We ran transition-state theory on optB88-vdW//r2SCAN+rVV10 (no better than guessing on published processes) on the initial uptake of (benzene)(1,3-cyclohexadiene)ruthenium after the inhibitor acetic acid (100 Pa; a full layer wherever it stays) on bare Ru(0001) versus methylated amorphous SiO2 (a model of SiOCH), with 2.8 Si-CH3 and 1.4 OH per nm² (precursor at 10 Pa) (remark: r2SCAN+rVV10 missed its lab check on sticking probabilities; first steps on ideal surfaces, not a film's selectivity; one patch of a glass that a learned potential made; the limits are for a further step that takes 1 s or no time; the slab may have a lower form; this approach missed its lab check on selectivity; uptake on Ru(0001) is rough; uptake on SiOCH is rough) and found that its lower limit of log10 of the uptake rate on Ru(0001) over that on SiOCH (150 °C) is -13.4, its lower limit of log10 of the uptake rate on Ru(0001) over that on SiOCH (250 °C) is -10.0, its lower limit of log10 of the uptake rate on Ru(0001) over that on SiOCH (350 °C) is -7.9, its upper limit of log10 of the uptake rate on Ru(0001) over that on SiOCH (150 °C) is -8.9, its upper limit of log10 of the uptake rate on Ru(0001) over that on SiOCH (250 °C) is -3.9 and its upper limit of log10 of the uptake rate on Ru(0001) over that on SiOCH (350 °C) is -0.6.